DFT results

Q: What does transition-state theory on RPBE//r²SCAN+rVV10 give for the reaction O-SiCl3* + H2O → O-SiCl2(OH)* + HCl (co-reactant's ligand exchange; following O-H* + SiCl4 → O-SiCl3* + HCl; the grafted Si is bonded to one O of the surface) on OH-terminated α-cristobalite SiO2(101), 4.9 single SiOH/nm² (1.63 nm² surface cell) (remark: r2SCAN+rVV10 missed its lab check on barriers; a higher saddle may lie on the way)?
A: The log10 of the gas-surface reaction rate in s⁻¹ per free site at a reactant gas pressure of 1 Torr and 100 °C is -9.4, the log10 of the gas-surface reaction rate in s⁻¹ per free site at a reactant gas pressure of 1 Torr and 200 °C is -7.3, the log10 of the gas-surface reaction rate in s⁻¹ per free site at a reactant gas pressure of 1 Torr and 300 °C is -6.0, the log10 of the gas-surface reaction rate in s⁻¹ per free site at a reactant gas pressure of 1 Torr and 400 °C is -5.1, the log₁₀ of the first-order rate constant for reaction from the adsorbed state, in s⁻¹, at 100 °C is -2.9 and the log₁₀ of the first-order rate constant for reaction from the adsorbed state, in s⁻¹, at 200 °C is 0.0.

Task: estimate the transition-state theory on ωB97M-V//r²SCAN+rVV10 result for the reaction PH3(g) + H* → PH2* + H2(g) (exchange with a surface group; the two bonds swap partners) at a surface Ge atom on H-covered Ge(110) (1.36 nm² cell) (remark: not checked against measurements).
Answer: log10 of the gas-surface reaction rate in s⁻¹ per free site at a reactant gas pressure of 1 Torr and 300 °C -17.8, log10 of the gas-surface reaction rate in s⁻¹ per free site at a reactant gas pressure of 1 Torr and 400 °C -14.7, log10 of the gas-surface reaction rate in s⁻¹ per free site at a reactant gas pressure of 1 Torr and 500 °C -12.3 and log₁₀ of the first-order rate constant for reaction from the adsorbed state, in s⁻¹, at 300 °C -10.4